Formula & System & Method & Remark & ΔE relative to wurtzite [meV per formula unit] \\
\hline
layered hexagonal (held flat) ZnO with Sc on 8.33% of the cation sites and compensating vacancies on 4.17% of the cation sites & stress-free, one quasi-random Zn42Sc4O48 cell & DFT (LDA) & not checked against measurements & 64.2 \\